Calculated properties

Task: estimate the r2SCAN + spin-orbit coupling result for ordered Cs₀.₅Rb₀.₅AlBr₄ in R3̄, No. 148.
Answer: valence spin splitting 0.00 meV, valence spin splitting coefficient α 0.00 eV Å, conduction spin splitting 0.00 meV and conduction spin splitting coefficient α 0.00 eV Å

Q: What does r2SCAN + spin-orbit coupling give for Ca₄Ti₃SnSi₄O₂₀ in P1̄, No. 2?
A: The valence spin splitting is 0.00 meV, the valence spin splitting coefficient α is 0.00 eV Å, the conduction spin splitting is 0.00 meV and the conduction spin splitting coefficient α is 0.00 eV Å.

Task: estimate the r2SCAN + spin-orbit coupling result for K2NaSb in P63/mmc.
Answer: valence spin splitting 0.00 meV, valence spin splitting coefficient α 0.00 eV Å, conduction spin splitting 0.00 meV and conduction spin splitting coefficient α 0.00 eV Å

Task: estimate the r2SCAN + spin-orbit coupling result for TlLuS₂ in R3̄m, No. 166.
Answer: valence spin splitting 0.00 meV, valence spin splitting coefficient α 0.00 eV Å, conduction spin splitting 0.00 meV and conduction spin splitting coefficient α 0.00 eV Å

Q: What does r2SCAN + spin-orbit coupling give for CaHgCl2 in R-3m?
A: The valence spin splitting is 0.00 meV, the valence spin splitting coefficient α is 0.00 eV Å, the conduction spin splitting is 0.00 meV and the conduction spin splitting coefficient α is 0.00 eV Å.

Task: estimate the r2SCAN + spin-orbit coupling result for Ca₂ZnN₂ in I4/mmm, No. 139.
Answer: valence spin splitting 0.00 meV, valence spin splitting coefficient α 0.00 eV Å, conduction spin splitting 0.00 meV and conduction spin splitting coefficient α 0.00 eV Å

Task: estimate the r2SCAN + spin-orbit coupling result for C₂₂H₂₀Ag₂F₆N₄O₆S₂ in P1̄, No. 2.
Answer: valence spin splitting 0.00 meV, valence spin splitting coefficient α 0.00 eV Å, conduction spin splitting 0.00 meV and conduction spin splitting coefficient α 0.00 eV Å

Q: What does r2SCAN + spin-orbit coupling give for C₁₅H₁₆N₂O₃ in P1̄, No. 2?
A: The valence spin splitting is 0.00 meV, the valence spin splitting coefficient α is 0.00 eV Å, the conduction spin splitting is 0.00 meV and the conduction spin splitting coefficient α is 0.00 eV Å.

Task: estimate the r2SCAN + spin-orbit coupling result for GaIrS in Pmn2₁, No. 31.
Answer: valence spin splitting 44 meV and conduction spin splitting 190 meV

Q: What does r2SCAN + spin-orbit coupling give for ThHTeI in R3m?
A: The valence spin splitting is 290 meV and the conduction spin splitting is 0.00 meV.

Q: What does r2SCAN + spin-orbit coupling give for Rb₂MgSn in Cmcm, No. 63?
A: The valence spin splitting is 0.00 meV, the valence spin splitting coefficient α is 0.00 eV Å, the conduction spin splitting is 0.00 meV and the conduction spin splitting coefficient α is 0.00 eV Å.

Q: What does r2SCAN + spin-orbit coupling give for ordered HfPtSn₀.₅Ge₀.₅ in Pm, No. 6?
A: The valence spin splitting is 20 meV, the conduction spin splitting is 4 meV and the conduction spin splitting coefficient α is 0.15 eV Å.